Calculated properties

r²SCAN+rVV10 run on a free-standing (112) film of 8 cation layers cut from tetragonal (P42/nmc) HfO2, indexed on a 3.6 × 3.6 × 5.2 Å cell, at -1.5% biaxial strain, bare (remark: not checked against measurements; it may have no barrier to the lower form; only metastable) finished: interlayer separation Δz between cation planes 1 and 2 (plane 1 at the surface, two-face average) = 1.564 angstrom, interlayer separation Δz between cation planes 2 and 3 (plane 1 at the surface, two-face average) = 1.954 angstrom, interlayer separation Δz between cation planes 3 and 4 (plane 1 at the surface, two-face average) = 1.862 angstrom, interlayer separation Δz between cation planes 4 and 5 (plane 1 at the surface, two-face average) = 1.817 angstrom